First-principles data

Ir(CH2CHCH2)(CO)3–purge–SiH3CH3–purge sequence for thermal ALD of IrSi on the Si-terminated IrSi(011) substrate (lattice constants b < a < c), doses: 10 Pa for 2 s then 100 Pa for 10 s, with 5 s purges | a mean-field microkinetic model on RPBE//rev-vdW-DF2 (worse than guessing on published processes) (remark: this model missed its lab check; growth from the precursor alone may be false; the model has no sink for the precursor's carbon, so any that stays limits growth; no growth of IrSi, with solid C favoured; that may be false, as this functional puts deposition too far uphill) | net per-cycle Ir growth at 100 °C 0.00 atoms/nm² | net per-cycle Si growth at 100 °C 0.00 atoms/nm² | net per-cycle Ir growth at 200 °C 0.035 atoms/nm² | net per-cycle Si growth at 200 °C 0.036 atoms/nm²